Calculated properties

compound	space group	system	method	remark	result
bare, unpassivated (-111) surface of the monoclinic polymorph of HfO2	-	C atom (in C5HF6O2; bonded to H and 2 C) of reacted hexafluoroacetylacetone (enol) (split into C5HF6O2 (on Hf) and H (on O)), coverage 0.76 per nm²	PBEsol ΔSCF on r²SCAN+rVV10 geometries	its lab check passed, but had no case like this; other products may be lower	core-level C 1s binding energy (from the vacuum level of the adsorbate-free surface, calibrated to one measured line) 290.34 eV
In(NMe2)3 adsorbed on α-cristobalite SiO2(101) with 4.9 single silanols per nm²	-	coverage 0.61 per nm², reacted: InC6H20N3 (with H2 from the surface, on O)	r²SCAN+rVV10	-	nonlocal dispersion term of the adsorption energy -0.58 eV
HfOsGe	P-62m	r2SCAN structure	r²SCAN + Boltzmann transport with a constant mean free path	not checked against measurements	transverse orbital magnetoresistance Δρ/ρ (averaged over three axes, with field times mean free path at 100 T nm) 1.2 %; transverse orbital magnetoresistance Δρ/ρ (averaged over three axes, with field times mean free path at 1000 T nm) 48 %; longitudinal orbital magnetoresistance Δρ/ρ (averaged over three axes, with field times mean free path at 100 T nm) 0.50 %; longitudinal orbital magnetoresistance Δρ/ρ (averaged over three axes, with field times mean free path at 1000 T nm) 11 %
oxygen vacancy (V_O) in low-density amorphous InGaZnO4 (ρ = 5.24 g/cm³)	-	-	HISS	a learned potential made the glass; not checked against measurements	standard deviation over sites of the lowest single-hop barrier (charge +2, the vacancy moves) 0.33 eV